{"compound": "Zr2TaNbGe2 (zirconium tantalum niobium germanide)", "space_group": "Immm", "system": "(001) biaxial strain, ε_∥ = +3%, ε_⊥ = 0", "method": "PBEsol", "remark": "without LO-TO splitting", "maximum zone-center phonon frequency (no LO-TO splitting) [cm-1]": 242}
{"compound": "Sr2PdPtH8 (strontium palladium platinum hydride)", "space_group": "C2/m", "method": "PET-MAD-S 1.6 (machine-learned potential)", "remark": "without LO-TO splitting", "maximum zone-center phonon frequency (no LO-TO splitting) [cm-1]": 2080}
{"compound": "Sc4Al3GaO12", "space_group": "P-1", "method": "PBEsol", "remark": "without LO-TO splitting", "maximum zone-center phonon frequency (no LO-TO splitting) [cm-1]": 699}
{"compound": "V2Mo3", "space_group": "R-3m", "method": "HSE06", "remark": "without LO-TO splitting", "maximum zone-center phonon frequency (no LO-TO splitting) [cm-1]": 282}
{"compound": "germanium(IV) selenide", "space_group": "I-42d", "system": "(110) biaxial strain, ε_∥ = +3%, ε_⊥ = 0", "method": "PBEsol", "remark": "without LO-TO splitting", "maximum zone-center phonon frequency (no LO-TO splitting) [cm-1]": 283}
{"compound": "La4S2TeSeH4", "space_group": "C2/m", "method": "r2SCAN+D3(BJ)-ATM", "remark": "without LO-TO splitting", "maximum zone-center phonon frequency (no LO-TO splitting) [cm-1]": 1076}
{"compound": "Cu3Au-type Ir3Ti", "system": "(111)-plane biaxial strain: -2%", "method": "r2SCAN", "remark": "without LO-TO splitting", "maximum zone-center phonon frequency (no LO-TO splitting) [cm-1]": 242}
{"compound": "intermetallic TiWPtAl3", "space_group": "Amm2", "system": "uniaxial [010] strain of -1%", "method": "PBEsol", "remark": "without LO-TO splitting", "maximum zone-center phonon frequency (no LO-TO splitting) [cm-1]": 375}
{"compound": "InBa2AsO6", "space_group": "Fm-3m", "method": "SevenNet-0 (machine-learned potential)", "remark": "without LO-TO splitting", "maximum zone-center phonon frequency (no LO-TO splitting) [cm-1]": 666}
{"compound": "InGaAsP", "space_group": "I212121", "method": "r2SCAN", "remark": "without LO-TO splitting", "maximum zone-center phonon frequency (no LO-TO splitting) [cm-1]": 344}
{"compound": "intermetallic YCo2Sn", "space_group": "I4/mmm", "system": "using the YRh2Sn cell parameters", "method": "MACE-MPA-0 (machine-learned potential)", "remark": "doubtful: it relaxed to a cell whose proportions differ from the given one's by over 8%; without LO-TO splitting", "maximum zone-center phonon frequency (no LO-TO splitting) [cm-1]": 164}
{"compound": "CaCuAs (calcium copper arsenide)", "space_group": "P6_3/mmc", "method": "HISS", "remark": "without LO-TO splitting", "maximum zone-center phonon frequency (no LO-TO splitting) [cm-1]": 253}
{"compound": "Sr2OsO6", "space_group": "P-3", "method": "SevenNet-l3i5+D3(BJ) (machine-learned potential)", "remark": "without LO-TO splitting", "maximum zone-center phonon frequency (no LO-TO splitting) [cm-1]": 758}
{"compound": "Ti2PtPdSi2", "space_group": "Pmn21", "method": "PBEsol", "remark": "without LO-TO splitting", "maximum zone-center phonon frequency (no LO-TO splitting) [cm-1]": 434}
{"compound": "intermetallic ZrNbSn", "space_group": "I4/mmm", "system": "(110)-plane biaxial strain: +1%", "method": "PBEsol", "remark": "without LO-TO splitting", "maximum zone-center phonon frequency (no LO-TO splitting) [cm-1]": 238}
{"compound": "Be3Cd3S2Se4", "space_group": "P3m1", "method": "r2SCAN", "remark": "without LO-TO splitting", "maximum zone-center phonon frequency (no LO-TO splitting) [cm-1]": 600}